First-principles data

* β-ZrF4(100) slab with one ZrF4 unit added, added Zr atom (originally bonded to 6 F) carrying 2 acnac (the surface has 2 F fewer; acnac = 4-iminopent-2-en-2-olate), lateral cell area of 1.54 nm²: r2SCAN+rVV10 Bader charge of the Zr atom 2.72 e, total Bader charge of the ligands -1.00 e, Δz(Zr), outward positive 0.42 Å, shortest zirconium–surface bond length 2.10 Å, residual coordination number of the Zr atom to the surface 3
* fluorinated monoclinic ZrO2(-111), with 18.0 F per nm², top Zr atom (originally bonded to 6 F; already out on the surface, 6.4 Å from its lattice site) carrying 3 CF3COO (the surface has 3 F fewer), in a rebuilt form of the surface, 1.33 nm² cell: r2SCAN+rVV10 (remark: includes a rearrangement of the surface; the surface has many rebuilt forms, and lower ones may exist; the surface is metastable, as it has a lower form) Bader charge of the Zr atom 2.85 e, total Bader charge of the ligands -2.12 e, Δz(Zr), outward positive -0.39 Å, shortest zirconium–surface bond length 2.19 Å, residual coordination number of the Zr atom to the surface 2